Relaxed structures from a DFT study of an O vacancy near the interface of amorphous Al2O3 on ZnO(11-20)

They can include metastable forms and reference structures, such as a clean host or a free molecule. Learned potentials proposed many of the starting structures, and made any amorphous part.

A periodic cell (Al100O277Zn128, charge +2), relaxed in HSE06:
505
Lattice="11.2082 10.4233 0 -11.2082 10.4233 0 0 0 24.4161" pbc="T T T"
Zn -3.678 13.142 0.25
Zn 7.566 13.104 0.273
O -7.254 7.174 0.496
O 3.945 7.168 0.504
O -1.578 1.757 0.598
Zn 3.838 5.161 0.622
O -3.641 10.051 0.577
O 7.555 10.059 0.613
Zn -1.648 10.22 0.565
Zn 9.545 10.211 0.608
O -1.519 12.181 0.558
Zn 3.84 15.601 0.61
O -3.63 4.602 0.657
O -3.66 15.043 0.697
O 1.87 15.074 0.723
Zn 1.873 2.616 0.798
O 1.868 4.621 0.766
O -1.733 7.284 0.796
Zn -3.566 7.942 0.821
Zn 2.002 7.931 0.779
Zn 7.63 7.942 0.834
O -9.203 9.819 0.784
O 1.999 9.834 0.779
O -7.413 12.499 0.825
Zn 1.878 13.085 0.799
O -1.746 17.696 0.824
Zn 1.992 18.339 0.753
Zn -1.883 5.258 0.924
Zn -7.457 10.49 0.925
O 3.788 12.53 0.853
Zn -1.901 15.671 0.905
Zn 3.736 10.523 0.951
Zn -4.549 5.198 2.223
O -4.482 12.514 2.178
O 6.721 12.521 2.199
Zn -0.851 2.533 2.27
O 4.731 4.652 2.288
O -4.516 7.201 2.336
Zn -6.37 7.811 2.261
Zn 4.828 7.817 2.267
O -6.328 9.803 2.329
O -0.828 9.783 2.315
O 4.868 9.809 2.337
O 10.39 9.778 2.337
Zn -10.163 10.401 2.343
Zn 1.032 10.414 2.335
Zn -4.478 10.561 2.295
Zn 6.719 10.569 2.324
Zn -0.86 12.956 2.253
O -0.803 14.957 2.341
O 4.741 15.09 2.274
Zn -4.566 15.63 2.261
O 1.042 1.969 2.389
O -0.797 4.534 2.361
O 1.124 7.193 2.42
O 6.679 7.209 2.353
Zn -0.731 7.826 2.404
O 1.041 12.406 2.368
Zn -6.327 13.109 2.391
Zn 4.885 13.125 2.41
O 1.125 17.619 2.406
Zn -0.733 18.245 2.419
Zn 1.039 5.238 2.484
Zn 1.032 15.667 2.45
O -1.732 1.97 3.928
O -3.621 4.608 3.903
O -7.295 7.215 3.9
O 3.905 7.213 3.904
O -3.597 9.797 3.889
O 7.615 9.797 3.898
Zn -1.729 10.412 3.947
O -7.297 12.395 3.942
O -1.732 12.392 3.916
O 3.896 12.404 3.944
Zn -3.594 13.05 3.854
Zn 7.619 13.057 3.863
O -3.621 15.023 3.919
Zn 3.873 15.661 3.949
Zn 2.031 2.575 3.987
O 2.026 4.558 4.01
Zn -1.747 5.18 3.992
Zn 3.877 5.233 3.963
O -1.717 7.163 3.971
Zn -3.587 7.809 3.959
Zn 2.042 7.845 4.023
Zn 7.623 7.81 3.97
O -9.174 9.812 3.974
O 2.017 9.818 3.967
Zn -7.297 10.408 3.962
Zn 3.893 10.418 3.963
Zn 9.482 10.414 3.959
Zn 2.017 13.008 3.981
O 2.018 14.99 3.986
Zn -1.746 15.596 3.986
O -1.718 17.579 3.981
Zn 2.046 18.264 4.012
Zn -0.773 2.57 5.543
Zn -4.523 5.196 5.537
Zn -4.495 10.402 5.54
Zn 6.699 10.409 5.535
O -4.493 12.384 5.506
O 6.699 12.392 5.5
Zn -0.789 12.994 5.546
O 1.098 1.954 5.603
O -0.776 4.551 5.581
O 4.82 4.571 5.562
Zn 1.09 5.181 5.633
O -4.509 7.175 5.578
O 1.098 7.164 5.614
O 6.698 7.173 5.584
Zn -6.373 7.797 5.557
Zn -0.775 7.785 5.584
Zn 4.836 7.798 5.555
O -6.364 9.775 5.566
O -0.792 9.768 5.566
O 4.83 9.776 5.556
O 10.432 9.767 5.565
Zn -10.117 10.398 5.594
Zn 1.074 10.405 5.588
O 1.085 12.383 5.594
Zn -6.361 13.012 5.567
Zn 4.832 13.021 5.567
O -0.783 14.974 5.583
O 4.809 15.004 5.556
Zn -4.514 15.617 5.556
Zn 1.083 15.606 5.618
O 1.106 17.587 5.608
Zn -0.769 18.208 5.587
O -3.577 4.54 7.141
O 7.636 9.758 7.137
Zn -3.557 12.979 7.136
Zn 7.646 12.982 7.123
O -1.695 1.932 7.169
Zn 2.052 2.564 7.214
O 2.04 4.543 7.234
Zn -1.702 5.149 7.216
Zn 3.905 5.176 7.2
O -1.703 7.131 7.194
O -7.296 7.16 7.185
O 3.906 7.155 7.176
Zn -3.569 7.766 7.2
Zn 2.038 7.777 7.233
Zn 7.647 7.779 7.2
O -3.568 9.745 7.157
O -9.167 9.758 7.199
O 2.011 9.759 7.197
Zn -7.298 10.382 7.185
Zn -1.702 10.368 7.215
Zn 3.879 10.394 7.16
Zn 9.504 10.373 7.201
O -1.689 12.348 7.183
O -7.285 12.365 7.182
O 3.894 12.375 7.168
Zn 2.023 12.994 7.219
O -3.571 14.957 7.156
O 2.02 14.973 7.23
Zn -1.699 15.58 7.229
Zn 3.885 15.603 7.193
O -1.696 17.562 7.196
Zn 2.04 18.2 7.231
Zn -4.518 5.145 8.748
Zn -0.739 2.517 8.779
O -0.752 4.498 8.823
O 4.844 4.534 8.82
O -4.5 7.125 8.835
O 6.716 7.141 8.827
Zn -0.743 7.734 8.791
Zn -6.367 7.764 8.813
Zn 4.852 7.779 8.791
O -6.355 9.744 8.799
O -0.784 9.711 8.846
O 10.45 9.744 8.815
O 4.815 9.756 8.764
Zn -4.478 10.343 8.789
Zn -10.107 10.374 8.816
Zn 1.069 10.379 8.81
Zn 6.693 10.364 8.755
O -4.458 12.323 8.777
O 6.718 12.351 8.751
Zn -6.319 12.978 8.781
Zn -0.759 12.956 8.808
Zn 4.853 12.989 8.771
O -0.77 14.932 8.849
O 4.816 14.972 8.821
Zn -4.491 15.588 8.772
Zn -0.734 18.188 8.79
O 1.143 1.936 8.857
Zn 1.115 5.131 8.87
O 1.126 7.115 8.863
O 1.12 12.36 8.861
Zn 1.096 15.561 8.873
O 1.135 17.547 8.865
O -3.575 4.511 10.34
O 7.655 9.701 10.32
Zn 3.818 10.395 10.336
Zn 7.694 12.948 10.334
O -1.653 1.855 10.404
Zn 3.932 5.154 10.44
O -1.668 7.047 10.384
O 3.952 7.131 10.424
Zn -3.538 7.65 10.448
Zn 7.681 7.726 10.441
Zn 2.088 7.754 10.448
O -3.533 9.626 10.387
O -9.176 9.717 10.408
O 1.961 9.718 10.416
Zn -7.326 10.37 10.386
O -1.653 12.222 10.424
O -7.228 12.357 10.41
O 3.94 12.379 10.389
Zn -3.489 12.968 10.355
O -3.548 14.934 10.35
Zn 3.891 15.569 10.45
O -1.648 17.536 10.382
Zn 2.112 2.549 10.457
O 2.053 4.54 10.505
Zn -1.686 5.053 10.466
O -7.258 7.129 10.458
Zn -1.668 10.243 10.528
Zn 9.526 10.274 10.489
Zn 2.068 12.967 10.487
O 2.021 14.961 10.513
Zn -1.676 15.548 10.513
Zn 2.073 18.17 10.467
O 4.827 9.776 11.89
Zn -0.602 2.36 11.967
Zn -4.431 5.095 12.025
Zn -0.762 7.561 12.032
Zn 4.905 7.794 12.044
O -6.334 9.728 11.987
Zn -4.458 10.231 11.963
Zn 6.721 10.25 11.976
O -4.435 12.234 11.989
O 6.751 12.288 11.989
Zn -0.619 12.751 11.998
O 1.301 1.817 12.135
O -0.691 4.337 12.067
Zn -6.364 7.72 12.121
Zn 1.087 10.232 12.149
Zn -10.062 10.25 12.115
Zn -6.329 12.931 12.06
Zn 4.844 12.93 12.053
O -0.698 14.7 12.063
O -6.293 14.962 12.128
O 4.857 14.965 12.133
Zn -4.342 15.579 12.054
Zn -0.771 18.057 12.078
O -0.746 20.077 12.146
Zn 1.148 5.097 12.207
O 6.757 7.139 12.187
O 1.179 7.155 12.205
O 1.266 12.2 12.155
Zn 1.108 15.513 12.218
O 1.177 17.576 12.221
O -4.47 7.105 12.256
O -0.851 9.534 12.271
O -2.067 16.778 12.98
O -3.23 4.122 13.154
O -2.01 6.491 13.151
O 2.547 9.45 13.223
O 7.925 9.379 13.191
O -3.246 14.47 13.168
O -8.653 9.419 13.26
O 2.509 4.224 13.427
O 3.693 6.884 13.358
O -1.915 11.922 13.42
O -7.478 12.032 13.409
O 9.284 11.989 13.393
O 3.696 12.055 13.374
Al -3.483 12.792 13.405
Al 7.714 12.853 13.384
O 3.672 17.217 13.444
Al 8.01 7.618 13.547
O -3.429 9.372 13.499
Al -7.142 10.292 13.54
Al 4.06 10.33 13.482
O 2.405 14.619 13.467
Al -1.566 4.808 13.613
Al 4.012 5.176 13.552
Al -3.353 7.526 13.644
Al 2.199 7.79 13.564
Al -1.583 15.171 13.608
Al 3.962 15.464 13.641
Al 2.183 18.175 13.601
Al 2.176 2.431 13.706
Al 9.514 9.949 13.842
Al 2.138 12.807 13.765
Al -1.641 9.887 13.989
O 0.187 5.555 14.344
O 0.13 15.97 14.333
O 0.589 2.868 14.378
O 5.413 9.915 14.423
O 0.535 13.275 14.387
O -1.465 18.646 14.431
O -0.217 0.242 14.63
O -0.117 10.627 14.62
O -5.922 9.855 14.653
O -4.465 12.097 14.674
Al -0.835 1.963 14.809
O 6.73 12.347 14.754
O 5.117 4.872 14.945
O -1.504 8.233 14.892
Al -0.842 12.322 14.851
O 4.915 14.658 14.899
Al -4.267 10.247 15.007
O -1.673 3.713 15.062
O 7.354 7.046 15.083
O 1.235 8.099 15.066
O -1.727 14.107 15.114
Al -0.318 17.507 15.074
O 1.167 18.509 15.082
Al -0.201 7.058 15.162
Al 1.284 14.795 15.233
Al 1.334 4.384 15.258
O -3.81 7.14 15.303
Al 6.751 10.562 15.261
O 8.518 10.395 15.502
O -2.568 10.433 15.558
O 2.585 3.005 15.695
O 2.752 5.523 15.732
Al -10.342 9.796 15.69
Al 1.013 9.831 15.71
O 2.436 10.778 15.698
O 2.758 15.97 15.737
Al 5.941 6.232 15.844
O -8.939 10.745 15.795
O 2.503 13.398 15.781
Al 6.079 13.516 15.904
Al 3.91 4.138 16.166
Al -5.152 12.301 16.235
O 4.859 7.583 16.28
O -6.26 7.66 16.327
Al 3.753 14.557 16.29
O -4.341 4.663 16.411
Al -4.98 6.36 16.503
Al -2.45 7.551 16.471
O -1.068 1.863 16.617
O -0.984 12.229 16.633
O -1.054 16.971 16.591
Al -2.801 17.308 16.57
Al -1.122 3.637 16.718
O -0.958 6.561 16.685
Al -8.19 11.926 16.813
O -6.623 12.964 16.784
Al -1.115 13.983 16.759
O 0.42 14.842 16.848
O 0.449 4.393 16.851
O 6.232 10.289 16.92
O -4.86 10.603 16.858
Al 3.137 11.901 16.852
Al 3.437 6.651 17.026
Al 9.438 10.697 16.962
O 4.622 13.086 16.958
O -4.005 15.985 16.955
Al 3.453 17.165 16.974
Al -1.646 10.571 17.092
O -0.003 9.73 17.244
O -0.276 20.107 17.2
O 7.195 12.781 17.343
O -4.01 12.918 17.393
O 4.553 5.235 17.483
Al -6.215 9.124 17.502
O 4.625 15.825 17.47
O 8.134 8.141 17.647
Al 5.016 9.036 17.561
O -2.373 8.876 17.669
O 1.76 17.311 17.723
O 1.773 6.827 17.78
O -3.852 6.898 17.783
O -7.252 10.516 17.8
Al -3.742 4.003 17.894
O 3.909 10.417 17.854
Al -3.779 14.574 17.921
Al 0.221 16.368 17.94
Al 0.228 5.917 17.998
O -2.033 4.249 18.105
O -2.024 14.68 18.122
Al 6.772 11.344 18.255
Al -4.111 11.363 18.394
O 2.175 12.035 18.449
O -9.045 12.063 18.449
O 3.998 7.79 18.486
O -7.252 7.927 18.451
O 8.499 10.66 18.596
O -2.421 11.129 18.662
O 2.822 14.615 18.835
Al -0.041 19.477 18.843
Al -3.527 8.243 18.856
Al -0.056 9.005 18.885
O 2.799 4.163 19.006
O -4.916 9.409 19.006
Al 4.56 14.896 19.018
Al 4.523 4.502 19.102
O -0.516 7.29 19.141
Al 7.847 8.925 19.087
Al 1.369 13.503 19.112
O -0.522 17.778 19.074
Al 1.334 3.073 19.181
Al 2.447 7.634 19.206
O 6.15 9.454 19.183
Al -8.329 10.596 19.167
Al 2.825 10.561 19.205
O -4.941 14.492 19.249
O 6.31 14.513 19.212
Al 2.418 18.119 19.15
O 0.331 4.694 19.347
O -9.535 9.288 19.252
O -0.319 2.313 19.427
O 1.683 9.205 19.352
O -0.278 12.833 19.432
O 0.394 15.202 19.351
Al -1.252 3.884 19.713
Al -1.209 14.389 19.732
O -4.862 11.879 20.003
O 6.209 11.931 19.977
Al -1.453 11.702 20.119
O -2.589 2.642 20.217
O 10.397 9.931 20.181
O -0.751 9.952 20.223
Al 9.761 11.649 20.225
O -2.532 13.213 20.308
O 2.201 6.597 20.522
O -3.069 7.74 20.465
O 8.205 7.971 20.528
Al -5.489 10.28 20.498
O 2.199 17.094 20.471
Al -1.431 6.908 20.649
O -7.274 10.303 20.634
Al 5.614 10.37 20.596
Al -4.199 13.533 20.59
Al 6.971 13.5 20.554
Al -1.422 17.465 20.61
O 3.844 10.346 20.711
O 4.248 15.178 20.749
Al 2.395 15.268 20.666
O 4.266 4.739 20.844
Al 2.424 4.782 20.784
O -1.74 15.724 20.834
O 1.755 3.052 20.948
O -1.773 5.163 20.857
O 1.843 13.515 20.867
O -0.146 18.157 21.721
O -4.319 4.343 21.799
O -0.179 7.533 21.771
O -4.563 9.613 21.82
O -4.288 14.839 21.802
O 6.622 9.709 21.876
O -1.047 1.095 22.013
Al -0.319 9.983 21.981
O -9.803 10.545 22.014
O -1.079 11.624 21.981
Al -0.288 20.246 21.98
O -5.727 6.827 22.131
O 5.481 6.87 22.148
Al -4.091 7.758 22.106
Al 7.111 7.845 22.131
O 1.369 10.65 22.076
Al 5.314 15.493 22.103
Al 1.624 17.537 22.135
Al 1.657 1.921 22.238
Al 5.347 5.105 22.163
Al 1.604 7.086 22.158
Al 1.677 12.452 22.207
Al -8.048 10.097 22.339
O 1.862 15.725 22.342
O 1.892 5.276 22.438
Al 3.093 10.131 22.401
Al -2.529 4.903 22.499
O -8.238 8.268 22.508
O 2.919 8.287 22.537
Al -2.524 15.403 22.462
O -2.697 6.759 22.715
O -7.881 11.973 22.703
O -2.712 17.244 22.723
O 3.303 12.026 22.751
O -2.391 3.245 23.028
O -2.405 13.767 23.083
Al -1.07 2.231 23.392
Al -6.602 7.913 23.399
Al 4.577 7.939 23.411
O -1.035 9.217 23.409
Al -1.081 12.735 23.362
O 0.688 2.658 23.536
Al -0.976 7.358 23.521
O 0.674 13.277 23.462
O -6.539 14.582 23.517
O 4.631 14.601 23.487
O -0.896 15.781 23.54
O -1.035 19.63 23.475
O -0.887 5.286 23.58
O -6.664 9.796 23.559
O 4.507 9.818 23.585
Al -4.828 10.147 23.598
O -5.061 11.986 23.586
O 6.126 12.003 23.642
Al -0.98 17.784 23.559
Al 6.352 10.177 23.651
Al -6.634 12.803 23.663
Al 4.567 12.833 23.692
Al 0.853 15.494 23.73
Al 0.86 5.139 23.816
O -4.786 8.23 23.785
O 6.396 8.268 23.812
O 0.872 7.003 23.926
O 0.88 17.423 23.871
